Compound, Symmetry, System, Method, Remark, Result
amorphous In-Zn mixed oxide with a molar In-to-Zn ratio of 1:5, -, "O atom (neighbours Zn at 1.90 Å (which has 3 O), Zn at 1.94 Å (4 O), Zn at 1.98 Å (4 O), Zn at 2.03 Å (4 O); 3.02 Å from the defect) at an O vacancy (charge 0; the missing O was bonded to 1 In and 3 Zn; nearest metals In at 2.1 Å, Zn at 2.2 Å, Zn at 2.5 Å, Zn at 2.7 Å and Zn at 3.1 Å), spectral broadening 1 eV, measured ZnO peak used as the energy calibration standard", r2SCAN with half a core hole, such values missed their lab check; a learned potential made the glass; it may ionize in a larger cell, onset of the O K-edge absorption (where the cross-section reaches 0.25 Mb) 531.64 eV; centroid of the O K-edge absorption (over 528 to 548 eV) 538.92 eV; peak energy of the O K-edge absorption (the only peak) 537.7 eV
HfO2, No. 29, "complex of the O self-interstitial and the O self-interstitial, charge -1, spin 1/2, about C1 symmetry, nucleus: O with 1 O at 1.43 Å and 3 Hf at 2.08 to 2.69 Å, part of the defect, 3.0 Å from the atom with the most spin", r2SCAN on HSE06 geometries, this charge is never the stable one; the electron may be partly the host's own, quadrupole coupling eQVzz/h of ¹⁷O -17.4 MHz; net spin on the atom (in its Voronoi cell) 0.000 electrons
"ZrO2 with the monoclinic P21/c structure, Tb acceptors on 18.8% of the cation sublattice, O-site vacancies (4.69%) providing charge compensation", -, "zero pressure, one Zr26Tb6O61 SQS", DFT (r2SCAN), not checked against measurements; 4f levels left out, calculated band gap (counting any defect levels) 4.1 eV
single Ag adatom on single-layer WS2 with its in-plane lattice constant expanded by 3% in both directions, -, -, transition-state theory on PBEsol with r2SCAN+rVV10's prefactor, "the same calculation in r2SCAN+rVV10 missed its lab check on barriers; only a scale, as the barrier is under 3 kT", rate per path of hopping in the easiest direction (25 °C) 5.2e+10 s⁻¹; rate per path of hopping in the easiest direction (100 °C) 9.1e+10 s⁻¹; rate per path of hopping in the easiest direction (250 °C) 1.7e+11 s⁻¹; rate per path of hopping in the easiest direction (400 °C) 2.5e+11 s⁻¹
c-In2O3, -, "complex of a Zn-for-In substitution and a N-for-O substitution, charge +3, spin 1/2, on the In site with 6 O at a mean 2.19 Å, about C1 symmetry, nucleus: In with 6 O at 2.12 to 2.31 Å, 3.39 Å from the atom with the most spin", r2SCAN on HSE06 geometries, -, quadrupole coupling eQVzz/h of ¹¹⁵In 167 MHz; net spin on the atom (in its Voronoi cell) 0.007 electrons
zinc-blende AlP, F-43m, I on P's site, r2SCAN with HSE06 band edges, a charge may not be stable, zero phonon line (hole capture at charge +1) 1.89 eV; relaxation energy (hole capture at charge +1) 0.32 eV; mean phonon energy (hole capture at charge +1) 33 meV; lower bound on the Huang Rhys factor (hole capture at charge +1) 9.6; classical barrier to nonradiative capture (hole capture at charge +1) 1.95 eV; emission width at 300 K (hole capture at charge +1) 0.32 eV
unmodified RuAl (110) surface, -, "ordered monolayer of the carboxylic acid C5H10O2 (R-COOH → RCOO* + ½ H2, R = butyl), surface density 5.32 molecules per nm², 2 in each cell", BEEF-vdW on rev-vdW-DF2 geometries, not checked against measurements; r2SCAN+rVV10's magnetism here may be an artefact, "reaction energy per molecule (from the uncoated surface and the gas, negative if favourable) -1.18 eV; work function of the uncoated surface 4.91 eV"
NbSi2, No. 180, "freestanding NW (wire axis ∥ [10-10], D = 0.97 nm), 42 atoms per unit cell, composition Nb14Si28, T = 300 K, transport along the wire axis", PBEsol + non-self-consistent spin-orbit coupling on rescaled r2SCAN geometries, not checked against measurements, ballistic conductance 2.50 G₀; ballistic conductance per cross-sectional area 0.264 ×10¹⁵ S/m²; ratio to the bulk's ballistic conductance per area 0.756; ratio to the bulk's conductivity (at the same constant relaxation time) 0.554
unmodified NiAl (110) surface, -, "ordered monolayer of the carboxylic acid C12H24O2 (R-COOH → RCOO* + ½ H2, R = undecyl)", optB88-vdW on rev-vdW-DF2 geometries, "not checked against measurements; a small difference, which magnifies errors", "reaction energy per added molecule (on going from 3.46 to 4.33 per nm², negative if favourable) -3.4 eV"
Ni3Si, No. 221, "La-for-Ni substitution, rich limits from the elemental reference phases or the onset of spontaneous vacancy formation, neglecting secondary compound phases", optB86b-vdW on r2SCAN geometries, not checked against measurements, "solution energy (Ni-rich, La from bulk La) 3.68 eV; solution energy (Si-rich, La from bulk La) 3.08 eV"
Ag solute at the bcc Mo Σ13 (510)[001] STGB, -, "substituted for Mo, areal solute concentration 3.95 atoms/nm²", LAK + Landauer transport, the same calculation in r2SCAN missed its lab check on pure metals' clean boundaries; may not be converged, specific resistance added to the clean boundary's 0.476 fΩ m²; specific resistance 1.10 fΩ m²; mean electron reflection probability 56.8 %; Landauer conductance per area 0.5162 ×10¹⁵ S/m²
CH3NH2* → CH2NH2* + H* step on Al-terminated D0₂₃-ZrAl3(110), -, -, RPBE//rev-vdW-DF2, -, activation barrier from the adsorbed reactant 1.65 eV; energy of the transition state relative to the gas-phase reactant 0.98 eV
outward transport of fluorine atoms at the ScSi (010) facet terminated by scandium, -, "cell axes with c < a < b, F density 1.7 nm⁻², from the best site ≤ 2.15 Å beneath the surface to the best surface site", RPBE + harmonic transition-state theory on rescaled rev-vdW-DF2 geometries and vibrations, "not checked against measurements; run without spin, though it may be magnetic; metastable, as a structure with a displaced host atom lies lower; a lower minimum on the inner side makes the barrier from there higher; the saddle leads to a state with a displaced host atom", log10 of the rate constant in s⁻¹ (200 °C) 11.6; log10 of the rate constant in s⁻¹ (300 °C) 11.9; log10 of the rate constant in s⁻¹ (400 °C) 12.0
"NH2/NH-terminated β-Si3N4(10-10) (4.5 NH2/nm², 4.5 NH/nm²)", -, "etch step (*N)3Si(OH) + H2O(g) + H2O(g) → (*N)2Si(OH)2 + *NH + H2O(g) (H2O breaking the Si-N back bond, with a second H2O as the proton's relay), lateral cell size: 1.32 nm²", r2SCAN+rVV10, not checked against measurements, "co-adsorption energy of both molecules before reaction (negative if bound) -1.31 eV; reaction energy (from the separated reactants to the separated products) 0.21 eV; reaction energy (from the separated reactants to the separated products, at the best site found) -0.42 eV; reaction energy (from the separated reactants to the adsorbed products, before desorption) -0.15 eV"
ordered In0.25Al0.75As, No. 215, "Pt-for-In substitution, chemically ordered alloy", hybrid DFT (HSE06), "spin-orbit coupling matters here, and is left out; less sure for a partly filled d or f shell", transition level above valence band (+1/0) 0.49 eV; transition level below conduction band (+1/0) 1.66 eV; transition level above valence band (0/-1) 1.10 eV; transition level below conduction band (0/-1) 1.05 eV; transition level above valence band (-1/-2) 1.59 eV; transition level below conduction band (-1/-2) 0.56 eV
metathesis reaction BBr(CH3)2 + Al(CH3)3 → B(CH3)3 + Al(CH3)2Br in the gas phase, -, -, ωB97X-D3(BJ), -, "activation entropy at 298 K and 1 bar (from separated reactants, singlet path) -195.2 J/(mol K); zero-point contribution to the activation enthalpy (from separated reactants, singlet path) 8.2 kJ/mol"